Ti$_{3}$Rh$_{2}$Zn$_{3}$ (space group P$\bar{6}$2m); r2SCAN; nearest neighbours (Ti–Rh) 2.56 Å; nearest neighbours (Zn–Zn) 2.67 Å
Y$_{2}$IrAgC (space group P4/mmm); r2SCAN; nearest neighbours (Ir–C) 1.92 Å; nearest neighbours (Y–C) 2.51 Å; nearest neighbours (Y–Ag) 3.16 Å
Fr2AgBr4 (space group I4/mmm); r2SCAN+rVV10; nearest neighbours (Ag–Br) 2.70 Å; nearest neighbours (Fr–Br) 3.66 Å
Pb2CdUS6 (space group R3); r2SCAN+rVV10; nearest neighbours (U–S) 2.53 Å; nearest neighbours (Cd–S) 2.62 Å; nearest neighbours (Pb–S) 2.92 Å
TlCrSeO6 (space group P312); r2SCAN; nearest neighbours (Se–O) 1.82 Å; nearest neighbours (Cr–O) 1.94 Å; nearest neighbours (Tl–O) 2.29 Å
NiRh$_{8}$ (space group I4/mmm); r2SCAN; nearest neighbours (Rh–Rh) 2.65 Å; nearest neighbours (Ni–Rh) 2.66 Å
Ba3Rh2In2 (space group Pbcm); r2SCAN; nearest neighbours (Rh–In) 2.76 Å; nearest neighbours (Ba–Rh) 3.01 Å; nearest neighbours (Ba–In) 3.32 Å
NiPdAu (space group P4/nmm); r2SCAN; nearest neighbours (Ni–Ni) 2.39 Å; nearest neighbours (Ni–Pd) 2.59 Å; nearest neighbours (Au–Au) 2.80 Å
YbMg$_{2}$FeH$_{8}$ (space group P$\bar{3}$m1); r2SCAN; nearest neighbours (Fe–H) 1.56 Å; nearest neighbours (Mg–H) 1.90 Å; nearest neighbours (Yb–H) 2.43 Å
β-AgI (space group P6$_{3}$mc); r2SCAN+rVV10; nearest neighbours (Ag–I) 2.82 Å
SrNb2As2 (space group I4/mmm); r2SCAN; nearest neighbours (Nb–As) 2.66 Å; nearest neighbours (Sr–As) 3.31 Å
KCuSc$_{2}$S$_{4}$ (space group Cmcm); r2SCAN; nearest neighbours (Cu–S) 2.27 Å; nearest neighbours (Sc–S) 2.57 Å; nearest neighbours (K–S) 3.00 Å
TaNi$_{9}$Si$_{2}$ (space group P4/mmm); r2SCAN; nearest neighbours (Ni–Si) 2.43 Å; nearest neighbours (Ni–Ni) 2.45 Å; nearest neighbours (Ta–Ni) 2.50 Å
Sb$_{2}$O(SO$_{4}$)(TeO$_{3}$) (space group P$\bar{1}$); r2SCAN; nearest neighbours (S–O) 1.46 Å; nearest neighbours (Te–O) 1.89 Å; nearest neighbours (Sb–O) 1.96 Å
C$_{5}$H$_{2}$F$_{4}$N$_{2}$ (space group P2$_{1}$/c); r2SCAN+rVV10; nearest neighbours (H–N) 1.01 Å; nearest neighbours (C–N) 1.32 Å; nearest neighbours (C–F) 1.33 Å
Mn$_{3}$Ir (space group P2$_{1}$/m); r2SCAN; nearest neighbours (Mn–Mn) 2.59 Å; nearest neighbours (Mn–Ir) 2.64 Å
CaLa3Co (space group Pm-3m); r2SCAN; nearest neighbours (La–Co) 2.79 Å; nearest neighbours (Ca–La) 3.95 Å
ZrCrAs (space group P-62m); r2SCAN; nearest neighbours (Cr–As) 2.53 Å; nearest neighbours (Zr–As) 2.79 Å
Ca$_{3}$Au$_{2}$In$_{4}$ (space group C2/m); r2SCAN; nearest neighbours (Au–In) 2.78 Å; nearest neighbours (Ca–Au) 3.16 Å; nearest neighbours (Ca–In) 3.21 Å
MgCrSiO$_{5}$ (space group C2/c); r2SCAN+U; nearest neighbours (Si–O) 1.62 Å; nearest neighbours (Cr–O) 1.84 Å; nearest neighbours (Mg–O) 2.04 Å
La$_{3}$NiSn$_{7}$ (space group Amm2); r2SCAN; nearest neighbours (Ni–Sn) 2.52 Å; nearest neighbours (Sn–Sn) 2.94 Å; nearest neighbours (La–Sn) 3.26 Å
YScCu4 (space group F-43m); r2SCAN; nearest neighbours (Cu–Cu) 2.54 Å; nearest neighbours (Sc–Cu) 3.00 Å; nearest neighbours (Y–Cu) 3.00 Å
La$_{3}$Co$_{7}$Cu$_{2}$ (space group R$\bar{3}$m); r2SCAN; nearest neighbours (Co–Co) 2.47 Å; nearest neighbours (Co–Cu) 2.53 Å; nearest neighbours (La–Cu) 2.88 Å; nearest neighbours (La–Co) 2.95 Å
Ta$_{3}$RuPt$_{2}$ (space group Pmma); r2SCAN; nearest neighbours (Ta–Ru) 2.71 Å; nearest neighbours (Pt–Pt) 2.76 Å